First-principles data

| crystal | symmetry | system | functional | remark | result |
|---|---|---|---|---|---|
| rhombohedral Mg2Ni3B | R-3m | - | HSE | - | DOS near EF (about ±0.4 eV) 0.299 states/eV per atom |
| trigonal RuCu2Al6 | P-3m1 | silver-for-copper substitution, on 1 of 8 sublattice sites | r²SCAN | - | DOS near EF (about ±0.4 eV) 0.362 states/eV per atom |
| V6PtIn | Pm-3 | neutral Pt-on-In antisite, 32-atom cell | r²SCAN | - | DOS near EF (about ±0.4 eV) 1.142 states/eV per atom |
| tetragonal iron hemiboride | - | oxygen-for-boron substitution, O doping level: 12.5% | HSE | doubtful: the cell isn't fully relaxed | DOS near EF (about ±0.4 eV) 0.290 states/eV per atom; spin polarization P close to the Fermi level -30.99 %; net magnetic moment of the simulation cell (spin only) 45.69 Bohr magnetons; maximum site-projected spin moment 3.175 Bohr magnetons |